DFT results

SevenNet-0 (machine-learned potential) gives Al4 As3 In1 N2 in I-4m2, tetragonal (remark: doubtful: it relaxed to a cell whose proportions differ from the given one's by over 8%; without LO-TO splitting) a highest phonon wavenumber at q = 0 (without LO–TO splitting) of 500 1/cm. r2SCAN meta-GGA gives Au1 Cu4 La1 in F-43m, cubic (remark: without LO-TO splitting) a highest phonon wavenumber at q = 0 (without LO–TO splitting) of 238 1/cm.